Computed values

reduced-density amorphous InGaZnO<sub>4</sub> (ρ = 4.75 g cm⁻³), O atom (neighbours In at 2.04 Å (which has 5 O), In at 2.06 Å (4 O), In at 2.14 Å (4 O); 2.99 Å from the defect) at interstitial H (charge -1; as H on metal; nearest metals In at 1.7 Å, In at 3.0 Å, Ga at 3.2 Å, In at 3.3 Å and Zn at 3.6 Å) / LAK on r2SCAN geometries (remark: such values missed their lab check; a learned potential made the glass; usually not the lowest form at this charge) / quadrupole coupling C_Q of ¹⁷O: 5.04 MHz / field-gradient asymmetry η: 0.28